Computed values

Formula & Symmetry & Method & Result \\
\hline
2-MnP4 & P-1 & r2SCAN meta-GGA & incompressibility 145 GPa \\
Rb₂KInH₆ & Fm3̄m, cubic & r2SCAN shifted to the HSE06 gap & optical absorption edge at 10 μm⁻¹ (direct transitions only) 5.15 eV; linear absorption coefficient (direct transitions, 589 nm) 0.00 per μm; ideal solar cell efficiency η (thickness L = 0.5 μm, direct absorption) 0.5 % \\
NbMn3Rh4 & P4/mmm & r2SCAN meta-GGA & zz component of the Nb electric-field-gradient tensor in its principal axis system -0.08 ×10²¹ V/m²; niobium electric field gradient (EFG) asymmetry parameter 0.00; absolute value of the nuclear quadrupole coupling constant of niobium 0.614 MHz; max. NQR freq. (Nb) 0.102 MHz; zz component of the Rh electric-field-gradient tensor in its principal axis system 3.29 ×10²¹ V/m²; rhodium electric field gradient (EFG) asymmetry parameter 0.82 \\
Rb₂Np₂O₇ & Imma, orthorhombic & r2SCAN+U & nearest-neighbour Np–O distance 1.83 Å; nearest-neighbour Rb–O distance 2.75 Å \\
ScNb₅C₃ & C2/m, monoclinic & r2SCAN meta-GGA & (ρλ)_max (worst transport axis) 36.0 ×10⁻¹⁶ Ω m² \\
LaGeSbO₆ & P312, trigonal & r2SCAN meta-GGA & electron DOS mass mde 0.50 m0; effective DOS Nc (T = 300 K) 8.9e+18 cm⁻³; energy separation to the next conduction band 0.95 eV; mh* 3.4 m0; hole DOS effective mass 12 m0; effective density of states for holes at T = 300 K 1e+21 cm⁻³ \\
Rb₂KBi₂Cl₉ & P321, trigonal & HSE06 hybrid DFT & calculated energy band gap 4.1 eV \\
Ni₇Au₂ & P3̄1m, trigonal & r2SCAN meta-GGA & mean net atomic charge of Ni from Bader analysis 0.12 e; mean net atomic charge of Au from Bader analysis -0.40 e \\
TlCeNbO₅ & C2/c, monoclinic & r2SCAN meta-GGA & splitting of the top two valence bands 0.13 eV \\
YbMgPd & Pnma, orthorhombic & r2SCAN meta-GGA & zz component of the Mg electric-field-gradient tensor in its principal axis system -0.48 ×10²¹ V/m²; magnesium electric field gradient (EFG) asymmetry parameter 0.01; absolute value of the nuclear quadrupole coupling constant of magnesium 2.30 MHz; max. NQR freq. (Mg) 0.688 MHz; zz component of the Pd electric-field-gradient tensor in its principal axis system -4.94 ×10²¹ V/m²; palladium electric field gradient (EFG) asymmetry parameter 0.59 \\
VAuZn & Cmcm & r2SCAN meta-GGA & vanadium 3d occupation number per atom 4.0; occupied V 3d band centre relative to EF -1.39 eV; gold 5d occupation number per atom 9.7; occupied Au 5d band centre relative to EF -5.15 eV; zinc 3d occupation number per atom 10; occupied Zn 3d band centre relative to EF -7.48 eV \\
Ca₂La₂MgTi₃O₁₂ & P1, triclinic & r2SCAN shifted to the HSE06 gap & optical absorption edge at 1 μm⁻¹ (direct transitions only) 4.25 eV; calculated E_onset − Eg 0.44 eV; optical absorption edge at 10 μm⁻¹ (direct transitions only) 4.61 eV; linear absorption coefficient (direct transitions, 589 nm) 0.00 per μm; ideal solar cell efficiency η (thickness L = 0.5 μm, direct absorption) 0.0 % \\